First-principles data

According to r2SCAN, CaAuF$_{5}$ [P-1, no. 2] has a calculated minimum direct energy gap of 3.038 eV.
According to PBEsol, RbLiSnCl$_{6}$ [P312, no. 149] has a conduction-band effective mass of 0.97 m_0.
According to PBEsol, Ca$_{6}$Se$_{3}$TeS$_{2}$ [C2/m, no. 12] has a lowest Γ-point phonon frequency excluding acoustic modes (imaginary reported as negative) of 69.21 cm^-1, a direction-averaged optical dielectric constant of 5.842 and an isotropically averaged refractive index n(λ → ∞) of 2.417.
According to r²SCAN+D3(BJ), Mg$_{3}$O$_{2}$Se [Immm, no. 71] has a formation energy of -2.16 eV/atom.